DFT results

Crystal	Symmetry	Case	Method	Remark	Result
Tl$_{2}$MnSiSe$_{4}$	I$\bar{4}$2m	-	PBEsol+DMFT	not the ground state	largest long-lived d-shell local moment in the paramagnetic state 4.797 Bohr magnetons; largest instantaneous d-shell magnetic moment 4.819 Bohr magnetons
Mn11Si5	Pm-3m	-	PBEsol+DMFT	-	largest long-lived d-shell local moment in the paramagnetic state 2.263 Bohr magnetons; largest instantaneous d-shell magnetic moment 2.720 Bohr magnetons
Y3RhO7	C2221	-	PBEsol+DMFT	-	largest long-lived d-shell local moment in the paramagnetic state 1.369 Bohr magnetons; largest instantaneous d-shell magnetic moment 1.873 Bohr magnetons
ZrVS$_{4}$ (zirconium vanadium sulfide)	Pc	(0 1 0) facet, 6.0 Å thin film	PBEsol+DMFT	-	largest long-lived d-shell local moment in the paramagnetic state 1.130 Bohr magnetons; largest instantaneous d-shell magnetic moment 1.890 Bohr magnetons; quasiparticle mass enhancement factor m*/m$_{b}$ 3.311
Ni$_{5}$Au$_{4}$ intermetallic	I4/mmm	-	PBEsol+DMFT	-	largest long-lived d-shell local moment in the paramagnetic state 0.409 Bohr magnetons; largest instantaneous d-shell magnetic moment 1.022 Bohr magnetons; quasiparticle mass enhancement factor m*/m$_{b}$ 2.729
TaNb$_{4}$VC$_{3}$ (tantalum niobium vanadium carbide)	P3m1	$\mathrm{N_{C}}$ (next to 3 Nb and 3 V), site fraction 1/12	PBEsol+DMFT	-	largest long-lived d-shell local moment in the paramagnetic state 0.174 Bohr magnetons; largest instantaneous d-shell magnetic moment 1.818 Bohr magnetons
rock-salt manganese mononitride	-	-	PBEsol+DMFT	not the ground state	largest long-lived d-shell local moment in the paramagnetic state 3.726 Bohr magnetons; largest instantaneous d-shell magnetic moment 3.899 Bohr magnetons
ScTiO (scandium titanium oxide)	P4/nmm	(1 1 0) facet, 8.9 Å thin film	PBEsol+DMFT	-	largest long-lived d-shell local moment in the paramagnetic state 0.339 Bohr magnetons; largest instantaneous d-shell magnetic moment 1.673 Bohr magnetons; quasiparticle mass enhancement factor m*/m$_{b}$ 1.191
Co$_{6}$BGe$_{2}$	P$\bar{6}$2m	$\mathrm{Ga_{Ge}}$, site fraction 1/6	PBEsol+DMFT	-	largest long-lived d-shell local moment in the paramagnetic state 0.564 Bohr magnetons; largest instantaneous d-shell magnetic moment 1.504 Bohr magnetons
ZrNi$_{2}$Al$_{5}$ intermetallic	I4/mmm	-	PBEsol+DMFT	-	largest long-lived d-shell local moment in the paramagnetic state 0.025 Bohr magnetons; largest instantaneous d-shell magnetic moment 0.924 Bohr magnetons; quasiparticle mass enhancement factor m*/m$_{b}$ 1.076
FeCoNi$_{3}$ intermetallic	Cm	-	PBEsol+DMFT	-	largest long-lived d-shell local moment in the paramagnetic state 2.346 Bohr magnetons; largest instantaneous d-shell magnetic moment 2.648 Bohr magnetons
ordered Ni$_{3}$In$_{0.5}$Ga$_{0.5}$	P4/mmm	-	PBEsol+DMFT	-	largest long-lived d-shell local moment in the paramagnetic state 0.217 Bohr magnetons; largest instantaneous d-shell magnetic moment 1.024 Bohr magnetons